At the r²SCAN+rVV10 and r²SCAN level, Ca2LaAgSe4 (P2/m) shows a strongest infrared line wavenumber of 178 cm^-1, an intensity of the strongest IR band of 564 km/mol, an infrared intensity sum of 2311 km/mol and a wavenumber of the highest-lying longitudinal polar phonon of 266 cm^-1.
At the HSE06+SOC level, free carriers (electrons) in Ag1 O3 Te1 (P21/m, no. 11) shows a maximum PF/τ at 300 K of 5.8 ×10¹⁰ W/(m K² s), a maximum PF/τ at 600 K of 15 ×10¹⁰ W/(m K² s) and a maximum PF/τ at 900 K of 25 ×10¹⁰ W/(m K² s).
At the HSE06+SOC level, holes in La1 S6 Y3 (P21/m, no. 11) shows a thermoelectric power (TEP) at 900 K with doping of 1e+18 per cubic centimetre of 597 μV K⁻¹, a thermoelectric power (TEP) at 900 K with doping of 1e+19 per cubic centimetre of 399 μV K⁻¹, a thermoelectric power (TEP) at 900 K with doping of 1e+20 per cubic centimetre of 206 μV K⁻¹ and a thermoelectric power (TEP) at 900 K with doping of 1e+21 per cubic centimetre of 51 μV K⁻¹.
At the r²SCAN+SOC level, holes in Al1 F5 Zn1 (Immm, no. 71) (remark: The holes are so heavy that they may hop rather than move in bands, which the calculation assumes) shows a thermoelectric power (TEP) at 300 K with doping of 1e+18 per cubic centimetre of 766 μV K⁻¹, a thermoelectric power (TEP) at 300 K with doping of 1e+19 per cubic centimetre of 568 μV K⁻¹, a thermoelectric power (TEP) at 300 K with doping of 1e+20 per cubic centimetre of 370 μV K⁻¹ and a thermoelectric power (TEP) at 300 K with doping of 1e+21 per cubic centimetre of 177 μV K⁻¹.
At the HSE06+SOC level, free carriers (electrons) in α-CaF2 shows a thermoelectric power (TEP) at 600 K with doping of 1e+18 per cubic centimetre of -508 μV K⁻¹, a thermoelectric power (TEP) at 600 K with doping of 1e+19 per cubic centimetre of -312 μV K⁻¹ and a thermoelectric power (TEP) at 600 K with doping of 1e+20 per cubic centimetre of -134 μV K⁻¹.
According to HSE06+SOC, free carriers (electrons) in As4 Ba3 Zn2 (C2/m, no. 12) has a maximum PF/τ at 300 K of 4.5 ×10¹⁰ W/(m K² s), a maximum PF/τ at 600 K of 8.6 ×10¹⁰ W/(m K² s) and a maximum PF/τ at 900 K of 12 ×10¹⁰ W/(m K² s).
At the r²SCAN+U and HSE06 level, Fe1 Mg1 O10 Ti4 (Amm2, no. 38) shows a C44 of 52.5 GPa, a C55 of 71.5 GPa and a C66 of 74.5 GPa.
According to r²SCAN+rVV10, Au3 F8 (P21/c, no. 14) (at 300 K) has a 100 × F_cubic/F_harmonic at classical thermal displacements of 18, a four-phonon scattering as a percentage of all scattering of heat-carrying phonons of 15 and a percent of lattice heat conduction due to interband phonon tunneling of 16.
According to r2SCAN, clinosafflorite (CoAs2) (remark: By 300 K the gap moves by over half of itself, which is too much for a theory of second order) has an electron-phonon contribution to the band gap temperature coefficient at 300 K (fixed lattice) of -0.26 meV/K, an electron-phonon zero-point renormalization of the band gap (fixed lattice) of -50 meV and a vibrational correction to the static bandgap at 300 K without lattice expansion of -99 meV.
At the r²SCAN+rVV10 level, Cu2WSe4 (I-42m) shows a Cu-projected ⟨ωph⟩ of 150 cm^-1, a W-projected ⟨ωph⟩ of 171 cm^-1 and a Se-projected ⟨ωph⟩ of 163 cm^-1.
At the HSE06+SOC level, free carriers (electrons) in Se3 Th1 (P21/m, no. 11) shows a thermoelectric power (TEP) at 900 K with doping of 1e+18 per cubic centimetre of -689 μV K⁻¹, a thermoelectric power (TEP) at 900 K with doping of 1e+19 per cubic centimetre of -491 μV K⁻¹, a thermoelectric power (TEP) at 900 K with doping of 1e+20 per cubic centimetre of -295 μV K⁻¹ and a thermoelectric power (TEP) at 900 K with doping of 1e+21 per cubic centimetre of -123 μV K⁻¹.
At the r²SCAN+U+rVV10 level, Br1 O1 V1 (Pmmn, no. 59) (at 300 K) shows a 100 × F_cubic/F_harmonic at classical thermal displacements of 16, a four-phonon scattering as a percentage of all scattering of heat-carrying phonons of 19 and a percent of lattice heat conduction due to interband phonon tunneling of 1.
At the r²SCAN+U level, MnGe(BO3)2 (R-3) (at 300 K) shows a phonon frequency at which cumulative κ_lat reaches 50% of the total of 99 cm^-1 and a phonon frequency at which cumulative κ_lat reaches 90% of the total of 238 cm^-1.
At the r²SCAN+rVV10 level, Ag2HgSnTeSe3 (Cm) (remark: may be too low, without LO-TO splitting) shows a frequency of the highest phonon mode of 233 cm^-1.
According to r2SCAN, ordered Sr0.5Ca0.5F2 (I41/amd, no. 141) has a Sr-projected ⟨ωph⟩ of 156 cm^-1, a Ca-projected ⟨ωph⟩ of 215 cm^-1 and a F-projected ⟨ωph⟩ of 260 cm^-1.
According to HSE06+SOC, free carriers (electrons) in Bi1 Cl4 Ga1 (C2/c, no. 15) has a thermoelectric power (TEP) at 900 K with doping of 1e+18 per cubic centimetre of -692 μV K⁻¹, a thermoelectric power (TEP) at 900 K with doping of 1e+19 per cubic centimetre of -493 μV K⁻¹, a thermoelectric power (TEP) at 900 K with doping of 1e+20 per cubic centimetre of -295 μV K⁻¹ and a thermoelectric power (TEP) at 900 K with doping of 1e+21 per cubic centimetre of -100 μV K⁻¹.
According to r2SCAN, thiogallate-type CdAl2S4 (at 300 K) has a lattice thermal conductivity along the a axis of 6.9 W m-1 K-1, a LTC along the b-axis of 6.9 W m-1 K-1 and a c-axis lattice thermal conductivity of 6.4 W m-1 K-1.
At the r²SCAN+rVV10 level, Al2 S1 Se2 (C2/m, no. 12) (at 300 K) shows a lattice thermal conductivity along the a axis of 1.1 W m-1 K-1, a LTC along the b-axis of 7.9 W m-1 K-1 and a c-axis lattice thermal conductivity of 6.7 W m-1 K-1.
At the r2SCAN level, Ge1 O6 Sc2 Zn1 (R3, no. 146) shows a C11 of 307 GPa, a C12 of 152 GPa, a C13 of 80.4 GPa, a C33 of 206 GPa, a C44 of 61.8 GPa and a C14 of 18.0 GPa.
According to r2SCAN, Ca5Ge2P6 (Pbam) has a phonon contribution to the Helmholtz free energy (T = 50 K) of 38 meV/atom, a phonon contribution to the Helmholtz free energy (T = 100 K) of 35 meV/atom, a phonon contribution to the Helmholtz free energy (T = 200 K) of 21 meV/atom, a phonon contribution to the Helmholtz free energy (T = 298 K) of -4 meV/atom, a phonon contribution to the Helmholtz free energy (T = 600 K) of -122 meV/atom and a phonon contribution to the Helmholtz free energy (T = 1000 K) of -338 meV/atom.
At the r2SCAN level, H6 Pt1 Rb2 (Fm-3m, no. 225) shows a strongest infrared line wavenumber of 1726 cm^-1, an intensity of the strongest IR band of 5715 km/mol, an infrared intensity sum of 5980 km/mol and a wavenumber of the highest-lying longitudinal polar phonon of 1794 cm^-1.
According to r²SCAN+rVV10, Cd1 In4 Sb4 Se1 (R3m, no. 160) (at 300 K) has a median phonon mean free path for heat conduction of 160 nm, a median phonon group velocity (heat-carrying modes) of 1.8 km/s and a median lifetime of heat-carrying phonons of 89 ps.
At the r²SCAN+rVV10 and r²SCAN level, Be1 Te2 Zn1 (Pmc21, no. 26) shows a frequency of the strongest Raman-active phonon of 144 cm^-1, an area % of the strongest Raman peak of 34, a scattering efficiency of the strongest Raman line of 410 ×10⁻⁹ per cm per sr, a spectrally integrated Raman efficiency (all bands) of 1200 ×10⁻⁹ per cm per sr and a mean optical dielectric constant of 7.28.
At the HSE06+SOC level, free carriers (electrons) in Se2 Te1 (P-3m1, no. 164) shows a maximum PF/τ at 300 K of 2.5 ×10¹⁰ W/(m K² s), a maximum PF/τ at 600 K of 13 ×10¹⁰ W/(m K² s) and a maximum PF/τ at 900 K of 28 ×10¹⁰ W/(m K² s).